Q: What does optB86b-vdW give for an Au substitutional on Ni in Zn$_{4}$NiRh$_{3}$ (P4/mmm) (1 in 4) (remark: doubtful: it includes the strain energy of another functional's geometry)?
A: The energy of substitution is 0.1 eV.

Task: estimate the PBEsol result for a Sn substitutional on Zn (5-fold site) in Ga$_{4}$Zn$_{3}$PdSr$_{2}$ (C222) (1 in 9).
Answer: energy of substitution -0.1 eV

Task: estimate the PET-OMat-S (machine-learned potential) result for a Ca substitutional on Mg (next to 12 Mg) in AuMg$_{7}$ (Fm$\bar{3}$m) (1 in 56).
Answer: energy of substitution 0.7 eV

Q: What does PET-MAD-S 1.6 (machine-learned potential) give for a Hg substitutional on In (site 1 of 3) in GaIn$_{6}$Sb$_{7}$ (C2/m) (1 in 18)?
A: The energy of substitution is 0.5 eV.

Q: What does r2SCAN give for a Mn substitutional on Bi in alpha-FeBiO$_{3}$ (1 in 6)?
A: The energy of substitution is -0.5 eV.

Task: estimate the PBEsol result for a Cd substitutional on Au in AuIr$_{2}$Sc$_{4}$ (R$\bar{3}$m) (1 in 4).
Answer: energy of substitution 1.2 eV

Q: What does r²SCAN+rVV10 give for a Ru substitutional on Hf in HfSe$_{3}$ (P2$_{1}$/m) (1 in 8)?
A: The energy of substitution is 4.8 eV.

Task: estimate the r²SCAN+rVV10 result for an Ir substitutional on Ta (3-fold site) in hexagonal perovskite Ta$_{4}$Ba$_{5}$O$_{15}$ (1 in 4) (remark: doubtful: it includes the strain energy of another functional's geometry).
Answer: energy of substitution 9.0 eV

Q: What does r2SCAN give for a Cl substitutional on P in Pa$_{3}$P$_{4}$ (I$\bar{4}$3d) (1 in 16)?
A: The energy of substitution is 0.1 eV.

Task: estimate the PBEsol result for a Mg substitutional on In (site 3 of 3) in Ga$_{5}$In$_{3}$P$_{2}$As$_{6}$ (P1) (1 in 6) (remark: doubtful).
Answer: energy of substitution 0.0 eV

Q: What does BEEF-vdW give for a Pb substitutional on Ge (site 1 of 3) in RhGe$_{4}$ (P3$_{1}$21) (1 in 24) (remark: doubtful: it includes the strain energy of another functional's geometry)?
A: The energy of substitution is 0.8 eV.

Task: estimate the HSE06 result for a N substitutional on O (3-fold site) in AgPdO$_{3}$ (Cmmm) (1 in 18).
Answer: energy of substitution 2.7 eV

Q: What does r2SCAN give for Zr substituting for Sr in Sr4YSe5 (I4/m) (1 in 16)?
A: The energy of substitution is 2.8 eV.

Task: estimate the PBEsol result for a vanadium substitutional on Si in orthorhombic Ba$_{2}$SiO$_{4}$ (1 in 4).
Answer: energy of substitution 2.3 eV

Q: What does HSE06 give for a Cd substitutional on Mg in ZnYMg (P31m) (1 in 9) (remark: doubtful: it includes the strain energy of another functional's geometry)?
A: The energy of substitution is -0.3 eV.

Q: What does HSE06+D3(BJ) give for an As substitutional on S (site 3 of 3) in Sn$_{3}$HfS$_{3}$Se$_{5}$ (P3m1) (1 in 9) (remark: doubtful: it includes the strain energy of another functional's geometry)?
A: The energy of substitution is 2.2 eV.

Q: What does PBEsol give for Cu substituting for Fe (4-fold site) in H3Fe2O3Cl (R-3m) (1 in 8)?
A: The energy of substitution is 0.0 eV.

Task: estimate the LDA result for Pb substituting for Al (site 2 of 2) in Ga4Al3As7 (P1) (1 in 6) (remark: doubtful: it includes the strain energy of another functional's geometry).
Answer: energy of substitution 2.1 eV

Q: What does PBEsol give for a Sn substitutional on Al (site 3 of 4) in Al$_{8}$Hf$_{3}$Sc (P3m1) (1 in 24)?
A: The energy of substitution is 0.7 eV.

Q: What does r2SCAN give for a Ni substitutional on Mn in Co$_{8}$Mn$_{3}$Si$_{5}$ (Pm$\bar{3}$m) (1 in 6)?
A: The energy of substitution is 0.9 eV.

Q: What does r2SCAN give for a Br substitutional on S (site 2 of 4) in VRbP$_{2}$S$_{7}$ (C2) (1 in 28)?
A: The energy of substitution is 0.5 eV.

Q: What does HSE06 give for Ga substituting for B (9-fold site) in HfNb2B4 (Immm) (1 in 20)?
A: The energy of substitution is 2.6 eV.

Q: What does PET-OMAD-S (machine-learned potential) give for a Na substitutional on Li in AlPdZrLi (F$\bar{4}$3m) (1 in 8)?
A: The energy of substitution is 1.6 eV.

Task: estimate the SevenNet-0 (machine-learned potential) result for a La substitutional on Ca in MgCaBa (C2/m) (1 in 12).
Answer: energy of substitution 0.3 eV

Q: What does SevenNet-0 (machine-learned potential) give for an O substitutional on N (site 4 of 4) in Nb$_{2}$TaN$_{3}$ (P$\bar{3}$m1) (1 in 24)?
A: The energy of substitution is -2.0 eV.

Q: What does r2SCAN give for Mg substituting for Ag in AgNiTe2 (R-3m) (1 in 7)?
A: The energy of substitution is -1.0 eV.

Q: What does MACE-MPA-0 (machine-learned potential) give for Ga substituting for Si (3-fold site) in Ba2Si (P31m) (1 in 9)?
A: The energy of substitution is 0.3 eV.

Task: estimate the r2SCAN result for a Hg substitutional on Zn (site 3 of 3) in Zn$_{3}$Cd$_{2}$MgTe$_{6}$ (Pm) (1 in 12).
Answer: energy of substitution 0.6 eV

Q: What does r²SCAN+rVV10 give for Co substituting for Pd in La3Pd2Ni7 (C2/m) (1 in 6) (remark: doubtful: it includes the strain energy of another functional's geometry)?
A: The energy of substitution is 1.2 eV.

Task: estimate the PBEsol result for a Si substitutional on O (site 1 of 2) in Ni$_{4}$BaO$_{8}$ (R$\bar{3}$m) (1 in 16) (remark: doubtful: a label or description may not fit the structure that was computed).
Answer: energy of substitution -2.3 eV

Q: What does PET-OMat-S (machine-learned potential) give for an Al substitutional on Fe in Ga$_{2}$Pt$_{4}$FeMn (P4/mmm) (1 in 4)?
A: The energy of substitution is -1.4 eV.

Task: estimate the PBEsol result for a Cr substitutional on Pd in SnPdF$_{6}$ (P$\bar{3}$1c) (1 in 6).
Answer: energy of substitution -7.4 eV